## NbBiP2I2 (P2/m)
PBE+D3(BJ) results
mean atomic volume: 27.4 Å^3/atom

## TaNiSi2 (I4/mmm)
SCAN results
mean atomic volume: 13.2 Å^3/atom

## In2GaN3 (P3m1)
PET-OMAD-S (machine-learned potential) results
mean atomic volume: 14.1 Å^3/atom

## RhRu3 (Pm-3m), under biaxial strain of +3% in the (110) plane
GGA-PBE results
mean atomic volume: 14.5 Å^3/atom

## NbWTe4 (P-6m2)
rev-vdW-DF2 results
mean atomic volume: 26.3 Å^3/atom

## Sn4S5SeTe2 (Cm), under biaxial strain of +4.5% in the (010) plane
PET-OMAD-S (machine-learned potential) results
mean atomic volume: 27.0 Å^3/atom

## SnZrHf2O8 (P1), +0.8% uniaxial strain parallel to [001]
vdW-DF-C09 results
mean atomic volume: 11.8 Å^3/atom

## SnGe3 (P3m1), +2.4% uniaxial strain parallel to [0001]
PET-OMAD-S (machine-learned potential) results
mean atomic volume: 26.0 Å^3/atom

## PbAg2SbI (P3m1)
DFT-LDA results
mean atomic volume: 27.7 Å^3/atom

## AlGa5Sb6 (C222), under biaxial strain of -1.5% in the (001) plane
GGA-PBE results
mean atomic volume: 29.5 Å^3/atom

## Sn2Si3C2Ge3 (R3m), under biaxial strain of +1.2% in the (0001) plane
GGA-PBEsol results
mean atomic volume: 19.4 Å^3/atom

## Tl2FeO2 (Ibam)
PBE+U results
mean atomic volume: 21.9 Å^3/atom